Calculated properties

r2SCAN predicts that monoclinic lithium indium zirconium selenide (LiInZrSe<sub>3</sub>) in P2<sub>1</sub>/m, #11 has an average of the 8 shortest interatomic distances from the Li site of 2.773 angstrom.